Simulation summary

[r2SCAN+rVV10] amorphous SiO2 with a surface OH density of 4.1 nm⁻², band of the O-H stretch of hydrogen-bonded OH bonded to Si (the lower in wavenumber of 2 such; 2 modes per cell) at the reacting site after the step O-H* + Si(nPr)(OMe)3 → O-Si(OMe)3* + C3H8, cell area 1.5 nm² (remark: not checked against measurements; one small patch, and a learned potential made the glass; the product may have lower forms): IR band intensity per simulation cell (electric field along the surface normal) = 140 km/mol